Crystal, Space group, System, Theory, Remark, Result
gas-phase dissociative ionization e⁻ + AsH2Ph → AsHPh⁺ + H + 2 e⁻, -, -, B2GP-PLYP-D3(BJ)//ωB97X-D3(BJ), not checked against measurements, reaction threshold energy from thermochemistry at 0 K 10.39 eV
amorphous InGaZnO4 (cooled at 3 K/ps), -, "Ga atom (with a share of the trapped electrons; neighbours O at 1.88, 1.93 and 1.94 Å; nearest metal Zn at 2.40 Å; 1.53 Å from the defect) at an O vacancy holding one H (charge -1; as H on metal; the missing O was bonded to 2 In and 1 Zn; nearest metals Zn at 1.4 Å, Ga at 1.5 Å, In at 2.4 Å, Zn at 2.9 Å and Zn at 3.5 Å)", HSE06 on r2SCAN geometries, "such values missed their lab check; a learned potential made the glass; metals trap two of the electrons, and in HSE06 such forms are almost never as stable as charge +1", ⁷¹Ga QCC (C_Q) -32.3 MHz; η (EFG) 0.44
the gas-phase ion-pair formation e⁻ + TaOF → TaO⁺ + F⁻ + e⁻, -, -, PBE0-D3(BJ)//ωB97X-D3(BJ), not checked against measurements, reaction threshold energy from thermochemistry at 0 K 10.52 eV
gas-phase ion-pair formation e⁻ + SnH3Et → SnH3⁻ + C2H5⁺ + e⁻, -, -, r2SCAN-D4//ωB97X-D3(BJ), not checked against measurements, reaction threshold energy from thermochemistry at 0 K 8.88 eV
α-aluminium oxide, -, "iron at an interstitial site (Fe_i), charge -1, spin 1/2, about C1 symmetry, nucleus: Al with 6 O at 1.84 to 1.98 Å and 1 Fe at 2.26 Å, 2.26 Å from the atom with the most spin", HSE06, this charge is never the stable one; the isotropic part lacks core polarization, isotropic component of the aluminum-27 hyperfine interaction -21.0 MHz; axial hyperfine coupling constant b of ²⁷Al with A∥ = a + 2b 1.85 MHz
amorphous InGaZnO_x (In/Ga/Zn molar ratio 2/1/1), -, "O atom (of a hydroxyl; neighbours Ga at 1.87 Å (which has 4 O), Ga at 1.94 Å (6 O); H at 1.007 Å; 1.01 Å from the defect) at interstitial H (charge +1; as a hydroxyl; nearest metals Ga at 2.3 Å, In at 2.4 Å, Ga at 2.5 Å, Ga at 2.8 Å and In at 3.0 Å)", r2SCAN with a full core hole, such values missed their lab check; a learned potential made the glass, O K-edge XAS onset shift vs. the same atom in the defect-free structure 1.76 eV; O K-edge XAS spectral centroid relative to that of the same atom in the absence of the defect 1.07 eV
HCl adsorbate on hexagonal La2O3(0001) bearing 10.0 OH per nm² from hydroxylation, -, associative (non-dissociative) adsorption at 0.83 nm⁻², ωB97M-V//r2SCAN+rVV10, "not checked against measurements; one of several forms of this termination; the surface is metastable, as it has a lower form; at best metastable, as a reacted form is lower in r2SCAN+rVV10", adsorbate binding energy Eb (more negative = stronger binding) -0.17 eV
Si_2O≡Si• defect near the interface of the La-doped HfO2/SiO2/Si(001) stack, -, "0.5 Å into the Si from interface 1, the upper (001) face of Si against SiO2, total charge 0, reaction: Si• + H2 → Si-H + H", RPBE + transition-state theory with a kT/h prefactor, "one path at one site in one model; the released atom ends up bonded, not free; may include a change elsewhere in the stack; the same calculation in HSE06 missed its lab check", log10 of the ZPE-corrected forward rate constant in s⁻¹ at 125 °C 1.3; log10 of the ZPE-corrected forward rate constant in s⁻¹ at 400 °C 6.3
cyclo[CH2CH2CH2CH2CH2CH2] adsorbed on the mixed Ru/Si-terminated (110) surface of CsCl-type RuSi, -, -, RPBE//rev-vdW-DF2, the same calculation in rev-vdW-DF2 missed its lab check, "adsorption energy ΔE_ads (exothermic negative) 0.38 eV; formation energy (reference species: CH4(g), H2(g)) 5.09 eV"
free-standing rutile (P42/mnm) TiO2(001) slab with 10 cation layers, -, "2×2 periodicity, 4 × (oxygen exchanged for NH) on each of the two faces per 84 Å² cell", one-shot HSE06 on r2SCAN+rVV10 orbitals and geometries, not checked against measurements, "E_surf (mean of both faces, relative to the crystal and free NH3 and H2O at 0 K) 2.1 J m⁻²; reaction energy relative to the bare film per O replaced by NH, with NH3 consumed and H2O released (negative if favorable) 0.980 eV"
cobalt monosilicide, P2_13, "randomly located hydrogen interstitial defects (H_i), 6.2 defects per 100 lattice sites", r2SCAN on PBEsol geometries, -, approximate percentage of the projected density of states at EF on Co atoms 93 %; approximate percentage of the projected density of states at EF on Si atoms 7 %; approximate percentage of the projected density of states at EF on H atoms 0.0 %
CF adsorbed on α-quartz SiO2(0001) with 9.7 geminal silanols per nm², -, "coverage 0.70 per nm², intact", r2SCAN+rVV10, "this method missed its lab check; at best metastable, as a reacted form is lower in r2SCAN+rVV10", adsorbate binding energy Eb (more negative = stronger binding) -0.46 eV
Ag1 In1 Li2, F-43m, -, RPBE, not checked against measurements, "square of the Drude plasma energy, (ħω_p)² 49.4 eV²"
V_As centre in the near-interface region of Al2O3 on cation-terminated In0.5Ga0.5As(001), -, "4.8 Å in from the Al2O3-covered, cation-terminated bottom (001) surface of In0.5Ga0.5As, interface 2, site coordinated to 2 Ga and 2 In", HSE06, one site in one model; one charge is only metastable; this method missed its lab check, "thermodynamic transition level ε(+2/+1) relative to the valence band maximum of amorphous Al2O3 1.43 eV; conduction band minimum of amorphous Al2O3 minus the (+2/+1) charge transition level 4.01 eV; Et − Ev (+1/0), In0.5Ga0.5As 0.76 eV; Ec − E(+1/0), In0.5Ga0.5As -0.24 eV; thermodynamic transition level ε(+1/0) relative to the valence band maximum of amorphous Al2O3 2.66 eV; conduction band minimum of amorphous Al2O3 minus the (+1/0) charge transition level 2.78 eV"
anatase TiO2:Zr (2 Zr_Ti per 8 f.u.), -, "one SQS supercell relaxed to zero stress, P-1 symmetry, parent anatase axes, a ≤ b", r2SCAN+rVV10, this method missed its lab check, frequency of the a-polarised soft phonon 119 1/cm; polar soft-mode frequency ωSM along b 57 1/cm; soft-mode wavenumber along c 306 1/cm; ratio of the soft-mode dielectric strength to the ionic permittivity along a 0.59; fractional soft-mode contribution to ε_ion along b 0.11; c-axis soft-mode contribution normalized to the c-axis ionic dielectric constant 0.46
H interstitial in amorphous In-Zn-O (In:Zn = 5:1), -, "+1 charge state, OH with O bonded to Zn (2.06 Å) and In×2 (2.23/2.28 Å), d(H···O) = 1.85 Å to the next O", r2SCAN, a learned potential made the glass; this method's wavenumbers just missed their lab check, calculated harmonic O-H stretch frequency 3432 1/cm; d(O–H) 0.982 Å; Bader charge of the hydrogen atom 0.60 e
gaseous V(OH), -, name: hydroxovanadium, ωB97X-D3(BJ), -, harmonic frequency 1 of 3 (lowest to highest) 539 1/cm; harmonic frequency 2 of 3 (lowest to highest) 692 1/cm; harmonic frequency 3 of 3 (lowest to highest) 3893 1/cm
rock salt AlN with Zn on 25% of the cation sites and Hf on 25% of the cation sites, -, "stress-free, one quasi-random Al24Zn12Hf12N48 cell", r2SCAN, the same calculation in r2SCAN+rVV10 missed its lab check, relative energy with respect to the wurtzite phase 233.8 meV per formula unit
"In-substituted tetragonal MoSi2(112) (Si-terminated, one Si → In, site depth 4.4 Å)", -, -, rev-vdW-DF2, -, vertical offset of In above the highest atoms of the clean substrate -4.28 Å; off-centre displacement of the indium atom 0.09 Å; distance from the indium atom to its nearest silicon neighbor 2.67 Å; distance from the indium atom to its nearest molybdenum neighbor 2.69 Å; Bader effective charge of In 0.23 e; maximum atomic displacement d_max in the host 0.18 Å
"AlCl(ads) on CoAl(110), mixed Al–Co termination", -, periodic surface cell of 0.91 square nanometres, optB88-vdW//rev-vdW-DF2, not checked against measurements, average adsorption energy per adsorbate at a coverage of 1.1 nm⁻² (negative if bound) -2.92 eV; average adsorption energy per adsorbate at a coverage of 6.6 nm⁻² (negative if bound) -3.02 eV; average adsorption energy per adsorbate at a coverage of 7.7 nm⁻² (negative if bound) -3.01 eV; average adsorption energy per adsorbate at a coverage of 8.8 nm⁻² (negative if bound) -2.90 eV; average adsorption energy per adsorbate at a coverage of 9.9 nm⁻² (negative if bound) -2.63 eV
wurtzite AlN, P63mc, "W on Al's site, charge +1, 2 unpaired electrons, no free-carrier scattering, 1e20 defects/cm³, averaged over directions", r2SCAN + T-matrix and Boltzmann transport, this method missed its lab check on dopants that give free carriers; leaves out scattering by the defect's spin or reorientation, lattice thermal conductivity at 300 K with defect scattering from the mass difference only 122 W m-1 K-1
In-Zn-O in the amorphous phase (In:Zn at. ratio 1:3), -, "O atom (bonded to 2 In and 2 Zn; 3.14 Å from the defect) at an O vacancy holding one H (charge +1; as H on metal; the missing O was bonded to 2 In and 1 Zn; nearest metals Zn at 1.8 Å, In at 2.1 Å, Zn at 2.7 Å, In at 2.7 Å and Zn at 2.9 Å)", r2SCAN, such values missed their lab check; a learned potential made the glass; includes a lasting rearrangement of the glass, ¹⁷O NMR quadrupolar coupling parameter C_Q 3.46 MHz; η (EFG) 0.21
otherwise clean GaAs(001)-c(4×4)α, -, "reaction H* + H* → H2(g) (recombinative desorption) at the two atoms of one dimer (Ga-H and As-H), mid-block dimer, 1.28 nm² periodic cell", transition-state theory on HSE06-D3(BJ)//r2SCAN+rVV10, r2SCAN+rVV10 missed its lab check on barriers; the surface rearranged as it relaxed, log10[k(400 °C)/s⁻¹] 3.2; log10[k(550 °C)/s⁻¹] 5.0; log10[k(700 °C)/s⁻¹] 6.3
"Mo(110), with half a layer of O in threefold hollows (2×1)", -, "C atom (bonded to H and 2 C; one of 2 alike) of intact adsorbed thiophene, coverage 0.89 per nm²", r2SCAN on r2SCAN+rVV10 geometries, -, "Bader charge on C in the ground state 0.00 e; Bader charge on C in the core-hole state, including the charge of the hole -1.22 e; ΔN_Bader of the adsorbate (core-hole state minus ground state, overestimates charge transfer) 0.58"